DFT results

When Mg4Rh7As6 (Im-3m) is calculated with the RPA on a reaction (on r2SCAN's orbitals), the energy to give off solid Mg by the RPA is 1.35 eV per Mg atom.
When the Mg-Rh-Sn compound MgRh₂Sn (Fm3̄m) is calculated with the RPA on a reaction (on r2SCAN's orbitals), the energy to give off solid Mg by the RPA is 1.48 eV per Mg atom.